DFT results

DFT-r2SCAN run on Mo (Im-3m), F-F pair (F off-centre on a vacant Mo site), 108-site supercell, 2.32 Å apart, on lattice sites 2.73 Å apart, sharing no host neighbours, each F beside 4 Mo (remark: this method missed its lab check on indium's pairs in Cu and Ag; may include binding to the vacancy beside F; the interaction reaches far, so further shells and periodic images may matter) finished: binding energy (positive if they attract) = 2.121 eV